Computed values

* SiH<sub>3</sub>SiH<sub>2</sub> on Ru/Si-terminated CsCl-type RuSi(110) precovered with 14.4 F atoms per square nanometre, periodic surface cell of 0.97 square nanometres: rev-vdW-DF2 (remark: the surface itself rearranges; the layer rearranges into a lower form than its reference; an adsorbed state may be short-lived; the search may have missed a lower arrangement of the layer; may include a further rebuilding of the surface; the layer is metastable) smallest bond length between Si of the adsorbate and Ru of the surface 2.44 angstrom, minimum Si-Si bond length between adsorbate and surface 2.89 angstrom, smallest bond length between H of the adsorbate and Ru of the surface 1.66 angstrom, longest silicon-hydrogen bond length in the adsorbate 1.82 angstrom, d(Si–Si) in the adsorbate 2.37 angstrom
* SiH<sub>3</sub>SiH<sub>2</sub> adsorbate on Ru(0001) predosed with 1.3 hfac per square nanometre, 1.59 nm² cell, hfac: hexafluoroacetylacetonate: rev-vdW-DF2 (remark: a bond is so stretched that an adsorbate may be little more than its pieces; an adsorbed state may be short-lived) smallest bond length between Si of the adsorbate and Ru of the surface 2.33 angstrom, smallest bond length between H of the adsorbate and Ru of the surface 1.68 angstrom, longest silicon-hydrogen bond length in the adsorbate 1.84 angstrom, d(Si–Si) in the adsorbate 2.88 angstrom